{"formula": "CsVI6", "sg": "F-43m", "xc": "DFT-r2SCAN", "formation energy [eV/atom]": -0.9}
{"formula": "Hf4N3", "sg": "C2/m, No. 12", "xc": "r²SCAN+SOC", "remark": "doubtful: it includes the strain energy of another functional's geometry", "formation energy [eV/atom]": -1.7}
{"formula": "PdCo6", "sg": "C2/m, No. 12", "xc": "PET-OMat-S (machine-learned potential)", "formation energy [eV/atom]": 0.0}
{"formula": "IrNi3Ge2Si2", "sg": "Amm2, No. 38", "xc": "DFT-r2SCAN", "formation energy [eV/atom]": -0.3}
{"formula": "BaCu2AlS4", "sg": "I-42m, No. 121", "xc": "DFT-r2SCAN", "formation energy [eV/atom]": -1.1}
{"formula": "Zr2Nb2Ge3", "sg": "C2/m, No. 12", "xc": "DFT-HSE06", "formation energy [eV/atom]": -0.5}
{"formula": "Rh3Zn2Sb", "sg": "P-3m1, No. 164", "xc": "DFT-r2SCAN", "formation energy [eV/atom]": -0.5}
{"formula": "Ti2ZnO", "sg": "Cmcm, No. 63", "xc": "N12", "remark": "doubtful: it includes the strain energy of another functional's geometry", "formation energy [eV/atom]": -1.4}
{"formula": "CuIn4AlO8", "sg": "F-43m, No. 216", "xc": "BEEF-vdW", "remark": "doubtful: it includes the strain energy of another functional's geometry", "formation energy [eV/atom]": -1.6}
{"formula": "Ag2Cu4Ni3Sn3", "sg": "P3m1, No. 156", "xc": "PET-OMat-S (machine-learned potential)", "formation energy [eV/atom]": 0.0}
{"formula": "CsVBr6", "sg": "F-43m, No. 216", "xc": "optPBE-vdW", "formation energy [eV/atom]": -1.3}
{"formula": "KSn2As2", "sg": "R-3m, No. 166", "xc": "DFT-r2SCAN", "formation energy [eV/atom]": -0.4}
{"formula": "ThSi2-type YSi2", "sg": "I41/amd", "xc": "DFT-HSE06", "remark": "doubtful: it includes the strain energy of another functional's geometry", "formation energy [eV/atom]": -0.6}
{"formula": "VRuCoPt", "sg": "Pmmm", "xc": "DFT-PBEsol", "formation energy [eV/atom]": -0.3}
{"formula": "CrPd5Cu2", "sg": "I4/mmm", "xc": "DFT-r2SCAN", "remark": "not the ground state", "formation energy [eV/atom]": -0.1}
{"formula": "D022 TaAl3", "sg": "I4/mmm, No. 139", "measured": "formation enthalpy = -26.1 kcal/mol (298 K)", "xc": "LAK", "formation energy [eV/atom]": -0.4}
{"formula": "LiP3O8", "sg": "C2/m, No. 12", "xc": "SCAN", "remark": "doubtful: it includes the strain energy of another functional's geometry", "formation energy [eV/atom]": -2.3}
{"formula": "Hf2SnS4Se2", "sg": "P3m1, No. 156", "xc": "r²SCAN+rVV10", "formation energy [eV/atom]": -1.4}
{"formula": "C2H6Cl2STe", "sg": "P21, No. 4", "xc": "r²SCAN+D3(BJ)", "formation energy [eV/atom]": -0.3}
{"formula": "Fe7Ge", "sg": "Fm-3m", "xc": "DFT-HSE06", "remark": "doubtful: it includes the strain energy of another functional's geometry", "formation energy [eV/atom]": 0.0}
{"formula": "CoFeAl", "sg": "I4mm, No. 107", "xc": "SevenNet-l3i5 (machine-learned potential)", "remark": "doubtful: it relaxed to a cell whose proportions differ from the given one's by over 8%", "formation energy [eV/atom]": -0.3}
{"formula": "Sc3InO6", "sg": "R3, No. 146", "xc": "DFT-r2SCAN", "formation energy [eV/atom]": -3.3}
{"formula": "ReOF4", "sg": "C2/c", "xc": "rev-vdW-DF2", "remark": "doubtful: it includes the strain energy of another functional's geometry", "formation energy [eV/atom]": -2.0}
{"formula": "Lu2Nb2SiO9", "sg": "C2/m", "xc": "DFT-r2SCAN", "remark": "doubtful: it includes the strain energy of another functional's geometry", "formation energy [eV/atom]": -3.2}
{"formula": "Rh2Al2Sn", "sg": "P-3m1, No. 164", "xc": "DFT-r2SCAN", "formation energy [eV/atom]": -0.7}
{"formula": "Ba2Ca2Au4BiSb3", "sg": "Cm, No. 8", "xc": "N12", "remark": "doubtful: it includes the strain energy of another functional's geometry", "formation energy [eV/atom]": -0.7}
{"formula": "Sc4Ag2ZnAl", "sg": "R-3m, No. 166", "xc": "DFT-HSE06", "formation energy [eV/atom]": -0.4}
{"formula": "Sr4PdCu3", "sg": "Pmm2, No. 25", "xc": "DFT-PBEsol", "formation energy [eV/atom]": -0.2}
{"formula": "Ti3VC3", "sg": "Cmcm, No. 63", "xc": "SOGGA", "formation energy [eV/atom]": -0.8}
{"formula": "TaMoCo5Pt", "sg": "P4/mmm, No. 123", "xc": "MACE-MPA-0 (machine-learned potential)", "formation energy [eV/atom]": -0.2}
{"formula": "FeTa2Ga2", "sg": "P4/mbm, No. 127", "xc": "DFT-r2SCAN", "formation energy [eV/atom]": -0.1}
{"formula": "Zr4NiPd3P4", "sg": "Fmm2, No. 42", "xc": "rev-vdW-DF2", "formation energy [eV/atom]": -0.6}